Calculated properties

r2SCAN+rVV10 gives the etch step (*Ge)2(*GeH)Ge• + CH2F2(g) → (*Ge)2(*GeH)GeF + CH2F(g) (the dangling bond taking F from CH2F2) on Ge(100)-(2×1), with one H on each dimer atom (1.28 nm² cell) (remark: not checked against measurements) a ΔE_ads prior to reaction (< 0 when bound) of -0.22 eV, an E(separated products) − E(separated reactants) of 0.30 eV, a reaction energy from separated reactants to adsorbed products of 0.04 eV and a desorption energy E_des of the volatile product of 0.26 eV.
r2SCAN+rVV10 predicts that the etch step (*Si)2(*SiBr)SiBr + MeOH(g) → (*Si)2(*SiBr)Si(OCH3) + HBr(g) (MeOH replacing Br) on (2×1)-reconstructed Si(100) surface with each dimer atom capped by a single Br (cell area 1.18 nm²) (remark: not checked against measurements) has a ΔE_ads prior to reaction (< 0 when bound) of -0.24 eV, an E(separated products) − E(separated reactants) of 0.08 eV, a reaction energy from separated reactants to adsorbed products of -0.14 eV and a desorption energy E_des of the volatile product of 0.23 eV.